First-principles data

Calculations on Ti on Si's site near the interface of SiO2 on the polar faces of 4H-SiC (1.3 Å into the 4H-SiC from interface 2, the C face, (000-1), of 4H-SiC against SiO2, at a site bonded to 4 C) with DFT-HSE06 (remark: one site in one model; includes a wider rearrangement of the stack; not converged with the cell's size; its depth differs with its charge) yield an effective correlation energy U for defect charge q = -2 of 1.96 eV.